Calculated properties

ZnCaO2 (space group Cmcm, No. 63) by r²SCAN → energy of formation -2.39 eV per atom
AlTe (space group R3m, No. 160) by rev-vdW-DF2 → energy of formation -0.39 eV per atom
Ni3FePdCr (space group R3m, No. 160) by r²SCAN (remark: not the ground state) → energy of formation 0.06 eV per atom
V2TiS3Se3 (space group P3m1, No. 156) by SCAN (remark: doubtful: it includes the strain energy of another functional's geometry) → energy of formation -1.06 eV per atom